First-principles data

compound; system; theory; remark; energy barrier for the surface reaction from the adsorbed initial state [eV]; activation barrier for the back reaction starting from separately adsorbed products [eV]
the reaction Ru(C6H6)* → Ru(cyclo[CCHCHCHCHCH])* + H* on Ru/Si-terminated CsCl-type RuSi(110) precovered with 14.4 Si per nm²; 0.97 nm² cell; RPBE//rev-vdW-DF2; "the surface itself rearranges; the barrier may be too low, as DFT didn't follow the whole path"; 2.00; 1.39